ε-Hf₃N₂
functional: r²SCAN
basal-plane resistivity due to electron-phonon scattering at 300 K: 36.87 μΩ-cm
300 K lattice-scattering resistivity along c: 20.32 μΩ-cm
electron-phonon coupling strength λ: 0.322
electron MFP at 300 K: 7.344 nm

Mg₆InSn [P6̄m2, #187]
functional: r²SCAN
basal-plane resistivity due to electron-phonon scattering at 300 K: 14.29 μΩ-cm
300 K lattice-scattering resistivity along c: 14.39 μΩ-cm
electron-phonon coupling strength λ: 0.414
electron MFP at 300 K: 10.75 nm

Ta₅MoSi₂ [P4̄m2, #115]
functional: GGA-PBEsol
remark: doubtful
basal-plane resistivity due to electron-phonon scattering at 300 K: 98.23 μΩ-cm
300 K lattice-scattering resistivity along c: 142.1 μΩ-cm
electron-phonon coupling strength λ: 1.050
electron MFP at 300 K: 1.484 nm

ScPd₅Si [P4/mmm, #123]
functional: r²SCAN
basal-plane resistivity due to electron-phonon scattering at 300 K: 6.472 μΩ-cm
300 K lattice-scattering resistivity along c: 7.593 μΩ-cm
electron-phonon coupling strength λ: 0.084
electron MFP at 300 K: 40.89 nm

Cu3Zn [P4/mmm]
functional: r²SCAN
basal-plane resistivity due to electron-phonon scattering at 300 K: 2.998 μΩ-cm
300 K lattice-scattering resistivity along c: 2.998 μΩ-cm
electron-phonon coupling strength λ: 0.199
electron MFP at 300 K: 25.27 nm

tetragonal SrCuO₂
functional: r²SCAN
basal-plane resistivity due to electron-phonon scattering at 300 K: 7.209 μΩ-cm
300 K lattice-scattering resistivity along c: 838.9 μΩ-cm
electron-phonon coupling strength λ: 0.151
electron MFP at 300 K: 20.48 nm

ZrMoC [P31m]
functional: GGA-PBEsol
remark: doubtful
basal-plane resistivity due to electron-phonon scattering at 300 K: 98.90 μΩ-cm
300 K lattice-scattering resistivity along c: 102.0 μΩ-cm
electron-phonon coupling strength λ: 0.376
electron MFP at 300 K: 3.537 nm

NbW₃RuC₅ [P3m1, #156]
functional: r²SCAN
basal-plane resistivity due to electron-phonon scattering at 300 K: 29.32 μΩ-cm
300 K lattice-scattering resistivity along c: 255.1 μΩ-cm
electron-phonon coupling strength λ: 0.245
electron MFP at 300 K: 6.957 nm

TaHfMo₄ [P3̄m1, #164], keeping the TaNbMo₄ lattice
functional: r²SCAN
basal-plane resistivity due to electron-phonon scattering at 300 K: 9.450 μΩ-cm
300 K lattice-scattering resistivity along c: 9.273 μΩ-cm
electron-phonon coupling strength λ: 0.415
electron MFP at 300 K: 8.934 nm

YNi₂P₂ [P3̄m1, #164]
functional: r²SCAN
basal-plane resistivity due to electron-phonon scattering at 300 K: 17.40 μΩ-cm
300 K lattice-scattering resistivity along c: 22.16 μΩ-cm
electron-phonon coupling strength λ: 0.346
electron MFP at 300 K: 6.869 nm

Ru2CoAl3 [P-3m1]
functional: GGA-PBEsol
basal-plane resistivity due to electron-phonon scattering at 300 K: 10.04 μΩ-cm
300 K lattice-scattering resistivity along c: 10.15 μΩ-cm
electron-phonon coupling strength λ: 0.248
electron MFP at 300 K: 9.768 nm

LaTiPt₂Al [I4̄m2, #119], keeping the SrTiPt₂Al lattice
functional: GGA-PBEsol
basal-plane resistivity due to electron-phonon scattering at 300 K: 59.48 μΩ-cm
300 K lattice-scattering resistivity along c: 242.7 μΩ-cm
electron-phonon coupling strength λ: 0.552
electron MFP at 300 K: 2.288 nm